Calculated properties

| crystal | symmetry | experiment | theory | remark | theoretical energy band gap [eV] |
|---|---|---|---|---|---|
| cubic In3TaSe4 | I-43m, no. 217 | - | B3LYP | - | 3.03 |
| tetragonal Zn2AuAlTe4 | I-42m, no. 121 | - | HSE06 | - | 1.75 |
| Ba2ErPaO6 | C2/m | - | HSE06 | 4f levels left out | 5.43 |
| monoclinic RuP4 | P21/c, no. 14 | RuP4 (r, CdP4 type, P21/c): band gap = 0.38 eV (powder, 300 to 500 K, thermal gap, twice the resistivity activation energy, resistivity vs temperature) | HSE06 | - | 1.84 |
| Cs8AuTl6In5 | R-3c | - | r2SCAN+rVV10 | - | 0.00 |
| rhombohedral LiBC | R3m, no. 160 | - | vdW-DF3-opt2 | - | 1.06 |
| tetragonal Pb12Bi2Se15 | I4/m, no. 87 | - | HSE06 | - | 0.89 |
| orthorhombic TiSiO4 | Cmcm, no. 63 | - | TASK | - | 2.59 |
| monoclinic SbAsSe3 | P21/c, no. 14 | - | r2SCAN+rVV10 | - | 1.28 |
| InS | Pbca | InS (β, orthorhombic, Pnnm): band gap = 2.07 eV (indirect) | HSE06 | - | 2.65 |
| monoclinic Tb2CoGeO6 | P21/c, no. 14 | - | r2SCAN+rVV10 | 4f levels left out | 1.51 |
| HfTiTa2Al3 | P-6m2 | - | r2SCAN | - | 0.00 |